Computed values

Formula; Symmetry; Case; experimental value; Functional; Remark; Result
hexagonal hafnium molybdenum nitride HfMoN₂; P6̄m2, no. 187; (112̄0) facet, thickness t = 4.4 Å; -; PBE; doubtful: it includes the strain energy of another functional's geometry; surface energy 2.38 J m-2
monoclinic lanthanum copper indium oxide LaCu₂InO₄; C2/m, no. 12; -; -; LDA; -; effective mass of electrons 0.49 m0
monoclinic WMoS₂Te₂; Cm, no. 8; isolated sheet, 1-layer; -; rev-vdW-DF2; -; hole effective mass (harmonic mean over directions) 0.579 m0
monoclinic gallium aluminum arsenide GaAlAs₂; Cm, no. 8; neutral gallium vacancy (VGa) (site 2 of 3), supercell size: 36 atoms, reference: pure elements; -; PET-OMat-S+D3(BJ) (machine-learned potential); -; energy of formation 3.34 eV
wurtzite BP; -; (101̄0) facet, thickness t = 8.3 Å; -; PBE; -; electron affinity (EA) 4.43 eV
trigonal MoSi₃C₄; P3m1, no. 156; neutral silicon on the molybdenum site (SiMo), 32-atom host supercell; -; PBEsol; -; "mean radial displacement of the defect's first coordination shell (positive outward) -0.145 Å; maximum host-atom displacement 0.176 Å"
Cs₂GeCl₆; -; (111) surface slab, film thickness ~11 Å; -; HSE06; -; ionisation energy 7.50 eV
tetragonal intermetallic BaSrCa₈; P4/m, no. 83; neutral hydrogen interstitial defect (Hᵢ), supercell size: 30 atoms, reference: pure elements; -; PBEsol; -; energy of formation -0.68 eV
orthorhombic intermetallic NbMo; Cmmm, no. 65; (0 1 0) facet, thickness t = 13.6 Å; -; PBEsol; -; surface energy 2.73 J m-2
cubic Sr₂CuAsO₆; Fm3̄m, no. 225; arsenic-site indium (InAs), 1 out of 4; -; PBEsol; -; "lattice parameter a 7.753 Å; mean dopant–neighbour distance over the 6 closest atoms 2.062 Å; lattice volume change on a per-atom basis 3.133 %"
cubic CsKAgScCl₆; F4̄3m, no. 216; silver-site mercury (HgAg), 1 out of 4; -; PBE; doubtful; calculated largest gap near E_F 1.230 eV
cubic Au; Fm3̄m, no. 225; (0 0 1) facet, thickness t = 8.3 Å; Au (Fm-3m): mean surface energy 1.4 J/m² (solid-vapor); EAM (force field); -; surface energy 0.62 J m-2
CaSbAsO6; P312; neutral Ca interstitial, 27-atom cell; -; RPBE; -; "calculated largest gap near E_F 1.817 eV; calculated electronic gap between occupied and empty levels 1.632 eV"
LiBO2; P21/c; (010) surface, 8.7 Å film; -; PBEsol; -; surface energy 0.61 J m-2
monoclinic ScInGaAlN₄; P2/m, no. 10; neutral indium on the aluminum site (InAl), 32-atom host supercell; -; PBEsol; -; "mean radial displacement of the defect's first coordination shell (positive outward) 0.119 Å; maximum host-atom displacement 0.126 Å"
rock-salt CdSe; -; (0 0 1) facet, thickness t = 11.5 Å; -; PW91; doubtful: it includes the strain energy of another functional's geometry; surface energy 0.22 J m-2